DFT results

Calculations on the reaction C5H13O2Si* + H2O → C5H14O3Si + H* at a full inhibitor layer of trimethoxy(propyl)silane (bound by Si(nPr)(OMe)3 + H* → SiC5H13O2* + CH4O; 1.8 per nm²) on TiN(111) with a full monolayer of O at the next-layer N lattice sites and 1/3 ML H bonded to O (1.62 nm² supercell) with RPBE//r2SCAN+rVV10 (remark: r2SCAN+rVV10 missed its lab check on layers' densities and losses; other bonds change too) yield an activation barrier (from the adsorbed state) of 2.38 eV, a transition-state energy (relative to the separated reactants) of 2.12 eV, a reaction energy (from the separated reactants to the adsorbed products) of -0.20 eV, a reaction energy (from the separated reactants to the separated products) of -0.44 eV and a desorption energy of the gaseous product of -0.24 eV. With optB88-vdW//r2SCAN+rVV10, we obtain for the reaction MoO2Cl2 → MoO2Cl* + Cl* on Ge(100)-(2×1), with one H on each dimer atom (1.28 nm² cell) (remark: r2SCAN+rVV10 missed its lab check on barriers; a lower path may exist) an activation barrier (from the adsorbed state) of 1.55 eV and a transition-state energy (relative to the separated reactants) of 1.02 eV. Calculations on the reaction N-H* + RuCp2 → N-Ru(C5H5)* + CpH (RuCp2 = bis(cyclopentadienyl)ruthenium) on NH2-terminated α-cristobalite SiO2(101) (4.9 NH2/nm²) (1.63 nm² supercell) with r2SCAN+rVV10 (remark: this method missed its lab check on barriers; a higher saddle may lie on the way; the slab has a lower form; the surface is metastable, as it has a lower form) yield an activation barrier (from the adsorbed state) of 2.52 eV and a transition-state energy (relative to the separated reactants) of 1.71 eV. Calculations on the reaction MoO2Cl2 → MoO2Cl* + Cl* on aminated m-HfO2(001) with 3.8 bridging NH2/nm² and 3.8 bridging OH/nm² (1.06 nm² supercell) with rev-vdW-DF2//r2SCAN+rVV10 (remark: r2SCAN+rVV10 missed its lab check on barriers; a lower path may exist; the slab has a lower form) yield an activation barrier (from the adsorbed state) of 0.74 eV and a transition-state energy (relative to the separated reactants) of -0.78 eV. Calculations on the reaction N-H* + Ir(MeCp)(chd) → N-Ir(MeCp)(chd·H)* (Ir(MeCp)(chd) = (1,3-cyclohexadiene)(methylcyclopentadienyl)iridium) on NH2/NH-terminated amorphous Si3N4 (4.3 NH2/nm², 4.3 NH/nm²) (1.16 nm² supercell) with HSE06-D3(BJ)//r2SCAN+rVV10 (remark: r2SCAN+rVV10 missed its lab check on barriers; its edge-sharing tetrahedra may be unusually reactive; one patch of a glass that a learned potential made; the saddle may be that of another motion; the slab has a lower form) yield an activation barrier (from the adsorbed state) of 2.20 eV and a transition-state energy (relative to the separated reactants) of 1.13 eV. Calculations on the reaction MeSO3H → O3SMe* + H* (by O-H scission; MeSO3H = methanesulfonic acid) on clean Ru(0001) (1.01 nm² supercell) with rev-vdW-DF2//r2SCAN+rVV10 (remark: r2SCAN+rVV10 missed its lab check on barriers; a lower, reacted state exists) yield an activation barrier (from the adsorbed state) of 0.08 eV. Calculations on the reaction C4H9S* + H2O → BuSH + OH* at a full inhibitor layer of butanethiol (bound by BuSH + OH* → C4H9S* + H2O; 4.1 per nm²) on OH-terminated a-MoO3 (4.1 OH/nm²) as a model for molybdenum native oxide (1.46 nm² supercell) with r2SCAN+rVV10 (remark: this method missed its lab check on layers' densities and losses; from a constrained structure, not a true saddle; one patch of a glass that a learned potential made) yield an activation barrier (from the adsorbed state) of 1.48 eV and a transition-state energy (relative to the separated reactants) of 0.81 eV. With rev-vdW-DF2//r2SCAN+rVV10, we obtain for the reaction Cl* + Si3H8 → H* + SiH(SiH3)2Cl on Si(100)-(2×1) with Cl-Si-Si-Cl surface dimers (one Cl per dimer atom) (1.18 nm² supercell) (remark: r2SCAN+rVV10 missed its lab check on barriers) an activation barrier (from the adsorbed state) of 1.53 eV and a transition-state energy (relative to the separated reactants) of 1.21 eV. Calculations on the reaction Ge-H* + Si3H8 → Ge-SiH3* + SiH3(SiH3) on Si0.5Ge0.5(100)-(2×1), with one H on each dimer atom (1.22 nm² cell) with HSE06-D3(BJ)//r2SCAN+rVV10 (remark: r2SCAN+rVV10 missed its lab check on barriers; one random arrangement of the alloy) yield an activation barrier (from the adsorbed state) of 2.15 eV and a transition-state energy (relative to the separated reactants) of 1.46 eV. Calculations on the reaction O-H* + MoO2(acac)2 → O-MoO2(acac)* + Hacac (MoO2(acac)2 = bis(acetylacetonato)dioxomolybdenum) on hydroxylated monoclinic ZrO2(-111), with 4.5 bridging OH per nm² (1.33 nm² cell) with HSE06-D3(BJ)//r2SCAN+rVV10 (remark: r2SCAN+rVV10 missed its lab check on barriers; includes a rearrangement of the surface) yield an activation barrier (from the adsorbed state) of 0.84 eV. With rev-vdW-DF2//r2SCAN+rVV10, we obtain for the reaction [C6H6N]* + MoCl5 → Cl* + [C6H6N]MoCl4* at a full inhibitor layer of aniline (bound by aniline → C6H6N* + ½ H2; 3.7 per nm²) on clean Cu(110) (1.08 nm² supercell) (remark: not checked against measurements; a lower path may exist; an unconfirmed saddle; the adsorbed precursor is ionized, so this holds only at about one per cell) an activation barrier (from the adsorbed state) of 0.95 eV. Calculations on the reaction Ru(chd)(CO)3 → Ru(chd)(CO)2* + CO (Ru(chd)(CO)3 = tricarbonyl(1,3-cyclohexadiene)ruthenium) on Ru(0001) surface covered by disordered RuO2 with 3.8 OH/nm² (Ru native-oxide model) (1.57 nm² supercell) with rev-vdW-DF2//r2SCAN+rVV10 (remark: r2SCAN+rVV10 missed its lab check on barriers; a lower, reacted state exists; a structure isn't fully relaxed; its electronic state is in doubt; one patch of a glass that a learned potential made; other bonds change too) yield an activation barrier (from the adsorbed state) of 0.87 eV.